First-principles data

[optPBE-vdW] Co3Sn4 (space group R-3m, #166) (remark: doubtful: it includes the strain energy of another functional's geometry): ΔHf = 0.0 eV/atom
[r2SCAN meta-GGA] Au8Ge (space group I4/mmm, #139): ΔHf = 0.1 eV/atom
[PET-OMat-S (machine-learned potential)] Sc4Rh2NiGa (space group R-3m): ΔHf = -0.7 eV/atom
[r2SCAN+SOC] Rh4PtGa5 (space group P4/mmm, #123) (remark: doubtful: it includes the strain energy of another functional's geometry): ΔHf = -0.7 eV/atom
[r2SCAN meta-GGA] Hf6GaP2 (space group P-62m, #189): ΔHf = -0.8 eV/atom
[r2SCAN meta-GGA] CaPdGa2Ge (space group I4mm, #107): ΔHf = -0.6 eV/atom
[BLYP] ordered Ti2Mo0.5W0.5P2 (space group P4/m, #83): ΔHf = -0.7 eV/atom
[DFT-LDA] AgSn2Bi (space group Cmcm, #63) (remark: doubtful: it includes the strain energy of another functional's geometry): ΔHf = 0.0 eV/atom
[MACE-MPA-0 (machine-learned potential)] Hf4Ti3N7 (space group R3m, #160): ΔHf = -1.8 eV/atom
[DFT (PBEsol)] SrCa5Sn10 (space group Amm2): ΔHf = -0.6 eV/atom
[DFT-LDA] ordered In0.875Al0.125P0.5As0.5 (space group Pm, #6) (remark: doubtful: it includes the strain energy of another functional's geometry): ΔHf = -0.2 eV/atom
[mBEEF] Sc3In2Ga2N7 (space group R3m, #160) (remark: doubtful: it includes the strain energy of another functional's geometry): ΔHf = -0.8 eV/atom
[mBEEF] La5Sn2Ge (space group Pbam) (remark: doubtful: it includes the strain energy of another functional's geometry): ΔHf = -0.8 eV/atom
[r2SCAN meta-GGA] BaSrBi2O5 (space group Pnma): ΔHf = -2.1 eV/atom
[PET-OMat-S (machine-learned potential)] RbKSe5 (space group Cm): ΔHf = -0.6 eV/atom
[rSCAN] Ba3As2S8 (space group P-3m1, #164) (remark: doubtful: it includes the strain energy of another functional's geometry): ΔHf = -1.3 eV/atom